formula  space group  functional  energy of formation [eV per atom]
NpThO2Se2  Imma  MACE-MPA-0 (machine-learned potential)  -2.6